Calculated properties

formula	case	theory	remark	quadrupole coupling C_Q of ⁷¹Ga [MHz]	field-gradient asymmetry η
low-density a-InGaZnO4 model with ρ = 5.53 g·cm⁻³	Ga atom (bonded to 4 O at 1.79 to 1.93 Å), defect-free, quenched sample 5	r2SCAN	such values missed their lab check; a learned potential made the glass	25.7	0.80